Simulation summary

At the r2SCAN+U level, LiWMoO$_3$(PO$_4$)$_2$ (space group Cm) shows a theoretical least direct gap of 2.64 eV and a theoretical band gap with spin-orbit coupling of 2.40 eV. According to DFT (r2SCAN), LaCoNi4 (space group Cmmm) has a magnetic moment of 0.54 μB/atom. At the hybrid DFT (HSE06) level, CsAg$_3$Se$_2$ (space group C2/m) shows a theoretical least direct gap of 0.97 eV and a theoretical band gap with spin-orbit coupling of 0.93 eV. According to DFT (r2SCAN), the (201) surface of Zr$_4$N$_5$ (space group C2/m) (remark: on (201), next to N and Zr) has a barrier to splitting adsorbed H2 in r2SCAN of 0.65 eV, a barrier to splitting gaseous H2 in r2SCAN of 0.495 eV and a transition-state energy for splitting H2 in r2SCAN of 0.50 eV.